DFT results

The (010) surface of HfNb2TiC4 (C2/m) (4.7 Å film) was studied in PBEsol, where its ⟨dNN⟩ equals 2.146 Å, its extent of the slab's atomic coordinates along the surface normal equals 3.162 Å and its minimum distance between any two atoms equals 2.090 Å.